Task: estimate the r2SCAN+rVV10 result for monoclinic Rb2Th(SH)2S2 in C2/m, #12.
Answer: electron DOS mass mde 1.7 mₑ, conduction-band effective DOS at room temperature 5.5e+19 cm⁻³, energy separation between the two lowest conduction bands 0.80 eV, valence-band hole effective mass 2.0 mₑ, density-of-states mass md* for holes 3.8 mₑ and effective density of states in the valence band at room temperature 1.8e+20 cm⁻³

Task: estimate the r2SCAN+rVV10 result for tetragonal Fr2SbCl5 in I4mm, #107.
Answer: electron DOS mass mde 1.2 mₑ, conduction-band effective DOS at room temperature 3.1e+19 cm⁻³, energy separation between the two lowest conduction bands 0.93 eV, valence-band hole effective mass 2.8 mₑ, density-of-states mass md* for holes 6.2 mₑ and effective density of states in the valence band at room temperature 3.9e+20 cm⁻³

Q: What does r2SCAN+rVV10 give for orthorhombic KAgCu2Cl4 in I222, #23?
A: The electron DOS mass mde is 0.56 mₑ, the conduction-band effective DOS at room temperature is 1.1e+19 cm⁻³, the energy separation between the two lowest conduction bands is 1.23 eV, the valence-band hole effective mass is 1.3 mₑ, the density-of-states mass md* for holes is 1.3 mₑ and the effective density of states in the valence band at room temperature is 3.7e+19 cm⁻³.

Task: estimate the r2SCAN meta-GGA result for rhombohedral Nd4Zr3TiO14 in R-3m, #166.
Answer: electron DOS mass mde 2.6 mₑ, conduction-band effective DOS at room temperature 1e+20 cm⁻³, energy separation between the two lowest conduction bands 0.17 eV, valence-band hole effective mass 1.4 mₑ, density-of-states mass md* for holes 1.8 mₑ and effective density of states in the valence band at room temperature 5.9e+19 cm⁻³

Q: What does r2SCAN+rVV10 give for rhombohedral RbNaB2Br8 in R-3, #148?
A: The electron DOS mass mde is 3.6 mₑ, the conduction-band effective DOS at room temperature is 1.7e+20 cm⁻³, the energy separation between the two lowest conduction bands is 0.00 eV, the valence-band hole effective mass is 5.5 mₑ, the density-of-states mass md* for holes is 14 mₑ and the effective density of states in the valence band at room temperature is 1.3e+21 cm⁻³.

Task: estimate the r2SCAN+rVV10 result for monoclinic Tl3Cu3Ta2S8 in C2, #5.
Answer: electron DOS mass mde 1.0 mₑ, conduction-band effective DOS at room temperature 2.5e+19 cm⁻³, energy separation between the two lowest conduction bands 0.00 eV, valence-band hole effective mass 1.9 mₑ, density-of-states mass md* for holes 2.7 mₑ and effective density of states in the valence band at room temperature 1.1e+20 cm⁻³

Task: estimate the r2SCAN meta-GGA result for orthorhombic PtGeAs in Pbca, #61.
Answer: electron DOS mass mde 1.7 mₑ, conduction-band effective DOS at room temperature 5.5e+19 cm⁻³, energy separation between the two lowest conduction bands 0.00 eV, valence-band hole effective mass 0.23 mₑ, density-of-states mass md* for holes 0.28 mₑ and effective density of states in the valence band at room temperature 3.7e+18 cm⁻³

Q: What does r2SCAN meta-GGA give for orthorhombic CaGe2O5?
A: The electron DOS mass mde is 0.33 mₑ, the conduction-band effective DOS at room temperature is 4.8e+18 cm⁻³, the energy separation between the two lowest conduction bands is 2.06 eV, the valence-band hole effective mass is 6.4 mₑ, the density-of-states mass md* for holes is 13 mₑ and the effective density of states in the valence band at room temperature is 1.2e+21 cm⁻³.